## La3SnN2 [I4/mmm]
r2SCAN results
mass per unit volume: 6.333 g/cm³
average nearest-neighbor distance ⟨dNN⟩: 2.628 Å
a-axis lattice constant: 4.891 Å
c-axis length: 12.35 Å
average of the 5 shortest interatomic distances from the N site: 2.512 Å

## Ni5Cu4Ge2Sb [P3m1]
PBEsol results
atomic volume: 12.2 Å^3/atom

## double perovskite Sr2AlSbO6
LDA results
theoretical band-gap energy: 2.13 eV

## Hf2GeSiO8 [I-4], +1.5% biaxial strain in the (001) plane, other dimensions held
SCAN results
theoretical band-gap energy: 4.89 eV

## Cd6SnSiNF [F-43m]
r2SCAN results
formation energy per atom: 0.14 eV/atom

## TiNiAl6 [C2], under uniaxial strain of -2.4% in the [100] direction
r2SCAN results
distance from Al to its farthest first-shell neighbor: 2.873 Å
average transverse strain: 0.622 %

## Au4Pb [I4/mmm]
r2SCAN results
atomic volume: 24.2 Å^3/atom

## Hf5Ru [P4/mmm]
BEEF-vdW results
remark: doubtful: it includes the strain energy of another functional's geometry
formation energy per atom: -0.21 eV/atom